Au₂Mo₃V₃ (R32)
functional: r2SCAN-L
total magnetic moment per atom: 0.27 Bohr magnetons per atom

BiAl₂SbTe₄ (P2/m), at 3 GPa
functional: HSEsol
remark: without LO-TO splitting
ω_max(Γ): 277 cm⁻¹